1. LuYMg6 [P4/mmm]: PET-OMAD-S (machine-learned potential) min. optical phonon freq. at Γ (imag. as negative) 37.96 cm⁻¹
2. Cd5ZnSSe5 [P3m1]: Stillinger-Weber (force field) min. optical phonon freq. at Γ (imag. as negative) 35.52 cm⁻¹
3. ordered Cs0.25Rb0.75GdO2 [R-3m]: r2SCAN meta-GGA min. optical phonon freq. at Γ (imag. as negative) 59.17 cm⁻¹
4. GeSeTe, free-standing 2D crystal, under an in-plane biaxial strain of -1%: SOGGA min. optical phonon freq. at Γ (imag. as negative) 70.50 cm⁻¹